First-principles data

r2SCAN+rVV10 gives Li2SrSnSe4 (space group I-42m, tetragonal) an E_f of -1.32 eV/atom.
r2SCAN+rVV10 gives La2AuSb (space group Cmcm, orthorhombic) a real part of the dielectric function at 633 nm of 5.4 and a dielectric loss factor ε″ at 633 nm wavelength of 12.
r2SCAN meta-GGA predicts that Sc2Au8Ga (space group Immm) has a D(EF) of 0.27 per eV per atom.
r2SCAN meta-GGA gives Y2Pd3AgSi4 (space group P-4m2, tetragonal) an E_f of -0.78 eV/atom.